Calculated properties

When the reaction Ga(CH3)2* → GaCH3* + CH3* (decomposition of an adsorbed fragment; the group's CH3 moves to a surface Si atom that is three or more bonds from its site, and its Ga atom bonds to a surface Si atom that is two bonds from its site) at the two atoms of one dimer (Si-Ga(CH3)2 and Si-CH3) on otherwise bare Si(001)-(2×1) (2.36 nm² cell) is calculated with r²SCAN+rVV10, the R(C-Si) in the transition-state geometry, new bond is 2.39 Å, the R(Ga-Si) in the transition-state geometry, new bond is 4.00 Å, the d(Ga–C) at the TS (bond cleaved) is 2.13 Å and the lower limit of the transition-state imaginary frequency is 210 cm-1. We ran r²SCAN+rVV10 on the reaction hexyne → C6H10(CH3)* (in which the surface's Si-C bond parts, with what it took from the surface in brackets; hexyne = 3-hexyne) on methylated amorphous SiO2 (a model of SiOCH), with 2.8 Si-CH3 and 1.4 OH per nm² (1.45 nm² cell) (remark: one patch of a glass that a learned potential made; the slab may have a lower form) and found that its C–Si separation at the saddle point for the bond that forms is 1.96 Å, its C-C separation at the saddle point (bond formed in the reaction) is 2.01 Å, its dTS(Si–C) of the bond cleaved in the reaction is 2.00 Å and its TS imaginary frequency (lower bound) is 565 cm-1.